* Ca6Fe7V3O24 (I-43d): r2SCAN Curie temperature 630 K, mean field temperature 1110 K, Curie Weiss temperature -1160 K, magnon bandwidth 152 meV, spin wave stiffness 1400 meV Å², exchange stiffness 5.8 pJ/m [measured: Ca3Fe2(Fe1.5V1.5)O12 (alloy, garnet, Ia-3d): Curie temperature = 493 K (ceramic)]
* GaCrTiO6 (P4_2nm): r2SCAN+U Curie temperature 31 K, mean field temperature 42 K, Curie Weiss temperature 42 K, magnon bandwidth 44 meV, spin wave stiffness 78 meV Å², exchange stiffness 0.35 pJ/m
* V3Cr3Ga2 (R32): r2SCAN Curie temperature 1630 K, mean field temperature 2460 K, Curie Weiss temperature -3080 K, magnon bandwidth 737 meV
* CrV5O12 (C2): r2SCAN+U Curie temperature 126 K, mean field temperature 269 K, Curie Weiss temperature 167 K, magnon bandwidth 195 meV, spin wave stiffness 105 meV Å², exchange stiffness 1.3 pJ/m
* FeCoAlSi (Pmmm): r2SCAN Curie temperature 87 K, mean field temperature 148 K, Curie Weiss temperature 148 K, magnon bandwidth 281 meV
* Rb4KMg3F12 (Im-3m): r2SCAN Curie temperature 34 K, mean field temperature 51 K, Curie Weiss temperature 50 K, magnon bandwidth 564 meV
* Cs2VCl6 (I4/mmm): r2SCAN+U+rVV10 Curie temperature 1.5 K, mean field temperature 2.1 K, Curie Weiss temperature 2.1 K, magnon bandwidth 2.7 meV, spin wave stiffness 7.8 meV Å², exchange stiffness 0.01 pJ/m [measured: Cs2VCl6 (Fm-3m): Curie-Weiss temperature = -138 K (Curie-Weiss fit to susceptibility)]
* Zr5Sb3 (P6_3/mcm): r2SCAN Curie temperature 84 K, mean field temperature 118 K, Curie Weiss temperature 118 K, magnon bandwidth 191 meV